| Formula | Space group | Case | Theory | Remark | Result |
|---|---|---|---|---|---|
| MgMnPd6 | I4mm, #107 | - | r2SCAN meta-GGA | - | magnetic moment 0.67 μB/atom |
| NiIn2 | Fm-3m, #225 | - | DFT-LDA | doubtful | DOS near EF (about ±0.4 eV) 0.414 states/eV per atom |
| Hf2NbWC4 | C2/m | (010) surface, 7.9 Å film | r2SCAN meta-GGA | - | WF 3.53 eV |
| NbPt2 | Immm, #71 | Pb substitutional on Nb, sublattice concentration 1/9 | DFT (PBEsol) | - | substitutional energy 3.15 eV |